According to DFT-r2SCAN, an O atom (neighbours In at 2.09 Å (which has 5 O), In at 2.14 Å (4 O), In at 2.21 Å (5 O), In at 2.21 Å (6 O)) in a-InGaZnO4 at a low density of 5.53 g/cm³ (defect-free, quenched sample 7) (remark: not checked against measurements; a learned potential made the glass) has an initial-state O 1s core-level shift (CLS) from the mean O binding energy in the defect-free film of 0.08 eV.